[PBEsol on HSE06 geometries] wurtzite AlN (P63mc), Ge on Al's site next to O on N's site, charge +1, spin 1/2, about Cs symmetry, nucleus: Al with 4 N at 1.87 to 1.90 Å, 3.09 Å from the atom with the most spin, mean of 2 alike (remark: this charge is never the stable one; the isotropic part lacks core polarization): isotropic ²⁷Al HFCC = 24.4 MHz, axial part b of the aluminum-27 hyperfine interaction (A∥ = A_iso + 2b) = 1.57 MHz
[HSE06] diamond-cubic germanium, selenium substitutional, in its lowest form at each charge: diagonal component of the isotropic elastic dipole tensor, P11 = P22 = P33 (charge state +2, EF at VBM, positive for lattice expansion) = 4.3 eV